DFT results

r²SCAN predicts that a (001)-oriented γ-CuTi-type TiAg surface (remark: on (001), next to Ag) has a r2SCAN H2O* dissociation barrier of 1.32 eV, a H2O dissociation barrier starting from the gas-phase molecule at the r2SCAN level of 1.07 eV and a transition-state energy E_TS for dissociative adsorption of H2O (r²SCAN) of 1.067 eV. r²SCAN gives the (010) surface of BaRhAs2 [Cmcm] (remark: on the second side of (010), O next to Ba, H to As and Ba) a r2SCAN H2O* dissociation barrier of 0.17 eV and a transition-state energy E_TS for dissociative adsorption of H2O (r²SCAN) of -0.585 eV. r²SCAN predicts that a (100)-oriented Ta3MnRu4 surface [P4/mmm, no. 123] (remark: on the TaMnRu2 side of (100), O next to Ta, H to Ru and Ta) has a r2SCAN H2O* dissociation barrier of 0.33 eV and a transition-state energy E_TS for dissociative adsorption of H2O (r²SCAN) of -0.705 eV. r²SCAN gives a (111)-oriented Cu3Au-type TiIr3 surface (remark: on (111), O next to Ti, H to Ir and Ti) a r2SCAN H2O* dissociation barrier of 0.44 eV, an E_ads(dissociated H2O, adjacent fragments, r2SCAN) of -1.30 eV and a transition-state energy E_TS for dissociative adsorption of H2O (r²SCAN) of -0.364 eV. r²SCAN gives a (131)-oriented PrCuGe2 surface [Cmcm, no. 63] (remark: on (131), O next to Pr, H to Ge and Pr) a r2SCAN H2O* dissociation barrier of 0.66 eV and a transition-state energy E_TS for dissociative adsorption of H2O (r²SCAN) of -0.138 eV. r²SCAN predicts that a (201)-oriented Zr4N5 surface [C2/m, no. 12] (remark: on (201), O next to Zr, H to N and Zr) has a r2SCAN H2O* dissociation barrier of 0.21 eV and a transition-state energy E_TS for dissociative adsorption of H2O (r²SCAN) of -0.712 eV. r²SCAN gives a (110)-oriented B2 TiCo surface [Pm-3m, no. 221] (remark: on (110), nearest to Co and Ti) a r2SCAN H2O* dissociation barrier of 0.30 eV, an E_ads(dissociated H2O, adjacent fragments, r2SCAN) of -2.98 eV and a transition-state energy E_TS for dissociative adsorption of H2O (r²SCAN) of -0.576 eV. r²SCAN gives a (130)-oriented InTe2 surface [Cmcm, no. 63] (remark: on (130), O next to In, H to Te) a r2SCAN H2O* dissociation barrier of 1.38 eV, a H2O dissociation barrier starting from the gas-phase molecule at the r2SCAN level of 0.90 eV, an E_ads(dissociated H2O, adjacent fragments, r2SCAN) of 0.82 eV and a transition-state energy E_TS for dissociative adsorption of H2O (r²SCAN) of 0.903 eV. r²SCAN gives a (111)-oriented Cu15Ge4 surface [I-43d, no. 220] (remark: on the Cu side of (111), next to Cu) a r2SCAN H2O* dissociation barrier of 1.13 eV, a H2O dissociation barrier starting from the gas-phase molecule at the r2SCAN level of 0.54 eV, an E_ads(dissociated H2O, adjacent fragments, r2SCAN) of -0.78 eV and a transition-state energy E_TS for dissociative adsorption of H2O (r²SCAN) of 0.541 eV. r²SCAN gives a (001)-oriented Y3PTe3 surface [P21/m, no. 11] (remark: on (001), O next to Y, H to Te and Y) a r2SCAN H2O* dissociation barrier of 1.02 eV, a H2O dissociation barrier starting from the gas-phase molecule at the r2SCAN level of 0.11 eV, an E_ads(dissociated H2O, adjacent fragments, r2SCAN) of -0.03 eV and a transition-state energy E_TS for dissociative adsorption of H2O (r²SCAN) of 0.107 eV. r²SCAN predicts that the (10-10) surface of NiAs-type PtSb [P63/mmc] (remark: on (10−10), O next to Sb, H to Pt) has a r2SCAN H2O* dissociation barrier of 1.12 eV, a H2O dissociation barrier starting from the gas-phase molecule at the r2SCAN level of 0.92 eV, an E_ads(dissociated H2O, adjacent fragments, r2SCAN) of 0.27 eV and a transition-state energy E_TS for dissociative adsorption of H2O (r²SCAN) of 0.924 eV. r²SCAN gives a (001)-oriented Zr5BN4 surface [I4/m, no. 87] (remark: on (001), O next to Zr, H to B and Zr) a r2SCAN H2O* dissociation barrier of 0.25 eV, a transition-state energy E_TS for dissociative adsorption of H2O (r²SCAN) of -0.51 eV and an E_ads(dissociated H2O, adjacent fragments, r2SCAN) of -1.68 eV. r²SCAN predicts that a (001)-oriented Bi5Se5S2 surface [C2/m, no. 12] (remark: on the S side of (001), O next to Bi, H to S) has a r2SCAN H2O* dissociation barrier of 0.69 eV, a H2O dissociation barrier starting from the gas-phase molecule at the r2SCAN level of 0.30 eV, an E_ads(dissociated H2O, adjacent fragments, r2SCAN) of 0.12 eV and a transition-state energy E_TS for dissociative adsorption of H2O (r²SCAN) of 0.303 eV. r²SCAN gives a (102)-oriented Hf2Ti3Ge4 surface [P21/c, no. 14] (remark: on (102), O next to Hf and Ti, H to Ge and Hf) a r2SCAN H2O* dissociation barrier of 0.32 eV and a transition-state energy E_TS for dissociative adsorption of H2O (r²SCAN) of -0.761 eV. r²SCAN predicts that a (010)-oriented GeTa3Te6 surface [Pnma, no. 62] (remark: on (010), O next to Te, H to Ta and Te) has a r2SCAN H2O* dissociation barrier of 2.78 eV, a H2O dissociation barrier starting from the gas-phase molecule at the r2SCAN level of 2.68 eV and a transition-state energy E_TS for dissociative adsorption of H2O (r²SCAN) of 2.68 eV. r²SCAN predicts that a (11-20)-oriented Ta4W2Mo3 surface [P-3m1, no. 164] (remark: on (11−20), O next to Ta, H to Mo and Ta) has a r2SCAN H2O* dissociation barrier of 0.27 eV and a transition-state energy E_TS for dissociative adsorption of H2O (r²SCAN) of -0.442 eV. r²SCAN predicts that a (110)-oriented Ta3Nb surface [Fm-3m, no. 225] (remark: on (110), next to Ta) has a r2SCAN H2O* dissociation barrier of 0.15 eV and a transition-state energy E_TS for dissociative adsorption of H2O (r²SCAN) of -0.553 eV. r²SCAN gives a (001)-oriented O-phase Ti2NbAl surface (remark: on (001), next to Nb and Ti) a r2SCAN H2O* dissociation barrier of 0.19 eV, a transition-state energy E_TS for dissociative adsorption of H2O (r²SCAN) of -0.7 eV and an E_ads(dissociated H2O, adjacent fragments, r2SCAN) of -3.87 eV. r²SCAN predicts that a (001)-oriented Zr4Cu3 surface [I4/mmm, no. 139] (remark: on the Zr side of (001), nearest to Zr) has a r2SCAN H2O* dissociation barrier of 0.12 eV and a transition-state energy E_TS for dissociative adsorption of H2O (r²SCAN) of -0.847 eV. r²SCAN gives the (001) surface of Sc2CoIn [P4/mmm] (remark: on the Sc side of (001), nearest to Sc) a r2SCAN H2O* dissociation barrier of 0.07 eV and a transition-state energy E_TS for dissociative adsorption of H2O (r²SCAN) of -0.762 eV. r²SCAN predicts that the (10-10) surface of Cu7Si2 [P-3m1] (remark: on the Cu2Si side of (10−10), nearest to Si) has a r2SCAN H2O* dissociation barrier of 0.82 eV, a H2O dissociation barrier starting from the gas-phase molecule at the r2SCAN level of 0.45 eV and a transition-state energy E_TS for dissociative adsorption of H2O (r²SCAN) of 0.452 eV. r²SCAN gives the (11-20) surface of Hf2Sn [P63/mmc] (remark: on (11−20), next to Hf) a r2SCAN H2O* dissociation barrier of 0.30 eV, a transition-state energy E_TS for dissociative adsorption of H2O (r²SCAN) of -0.534 eV and an E_ads(dissociated H2O, adjacent fragments, r2SCAN) of -2.65 eV. r²SCAN gives a (100)-oriented TiPd3In surface [C2/c, no. 15] (remark: on (100), O next to Ti, H to Pd and Ti) a r2SCAN H2O* dissociation barrier of 0.32 eV, an E_ads(dissociated H2O, adjacent fragments, r2SCAN) of -1.91 eV and a transition-state energy E_TS for dissociative adsorption of H2O (r²SCAN) of -0.702 eV. r²SCAN gives the (11-20) surface of Mn2Ru4GaGe [R-3m] (remark: on (11−20), O next to Mn, H to Mn and Ru) a r2SCAN H2O* dissociation barrier of 0.61 eV and a H2O dissociation barrier starting from the gas-phase molecule at the r2SCAN level of 0.07 eV.